Formula & Space group & Method & ⟨V$_{Bader}$⟩(Ag) [Å^3] & ⟨V$_{Bader}$⟩(Zn) [Å^3] & ⟨V$_{Bader}$⟩(Ga) [Å^3] \\
\hline
Ag7Zn2Ga3 & P2/m & r2SCAN meta-GGA & 17.8 & 14.7 & 16.1 \\